First-principles data

- AgHS (Aem2): rev-vdW-DF2 harmonic mean of the directional hole effective masses 0.532 mₑ
- chalcopyrite AlCuS2 (I-42d): r²SCAN harmonic mean of the directional hole effective masses 0.876 mₑ; vs measured: hole mass = 1.1 m_e (single crystal, heavy holes, topmost valence band V1, from exciton translation mass 1.0-1.3, exciton reflectivity analysis)